DFT results

When Ti2Zn3Sn (Amm2) is calculated with r²SCAN, the computed VBM–CBM gap is 0.00 eV.